Crystal, Case, Method, Remark, QCC C_Q for In-115 [MHz]
amorphous InGaZnO4 with a low mass density of 5.24 g cm⁻³, "In atom (bonded to 5 O; 3.76 Å from the defect) at an O vacancy holding one H (charge -1; as H on metal; the missing O was bonded to 1 Ga and 2 Zn; nearest metals Zn at 1.6 Å, Ga at 1.7 Å, Zn at 2.1 Å, Zn at 2.8 Å and Zn at 3.7 Å)", HSE06 on r2SCAN geometries, "such values missed their lab check, which had only other elements; a learned potential made the glass; it may ionize in a larger cell; metals trap two of the electrons, and in HSE06 such forms are almost never as stable as charge +1", -210